Calculated properties

- MnVO4 (Cmcm), u: 9.9, double counting: following, bands: pbesol, kelvin: 600: PBEsol+DMFT at 600 K with U = 9.9 eV magnetic-ion character at the poorer band edge in DMFT, set to 0 if gapless or if a wide band determines the gap 38 %
- ZnBeSi2N4 (I-4): HSE06 hybrid DFT Heyd–Scuseria–Ernzerhof (HSE06) bulk modulus B 226 GPa, shear modulus (HSE06) 151 GPa, modulus of elasticity (HSE06) 370 GPa
- Mg2Ni2H5 (P4/mmm), (001) surface plane, spin polarization neglected: r2SCAN meta-GGA work function Φ 3.52 eV
- CrMoF6 (R-3): r2SCAN+U magnetization M 0.00 μB/atom
- HfZr3O8 (I-42m): the RPA on formation and cohesion (on r2SCAN's orbitals) (remark: from hcp Zr) RPA formation energy -3.68 eV atom⁻¹
- Rb6O2Te (Fm-3m): HSE06 hybrid DFT calculated electronic band gap 0.56 eV
- Zr3Te2 (I4/mmm): r2SCAN meta-GGA rigidity modulus 29 GPa, E 69 GPa
- Mn3Co4Ge (I4/mmm): r2SCAN meta-GGA total density of states (TDOS) at EF 0.626 per eV per atom